Computed values

| Compound | Symmetry | Case | Method | d_min(Bi–S), q = +3 [Å] | Bi off-site displacement, q = +3 [Å] | d_min(Bi–Pb), q = -1 [Å] | Bi off-site displacement, q = -1 [Å] |
|---|---|---|---|---|---|---|---|
| galena (PbS) | Fm-3m | Bi on S's site | HSE06 | 2.56 | 1.89 | 3.05 | 0.01 |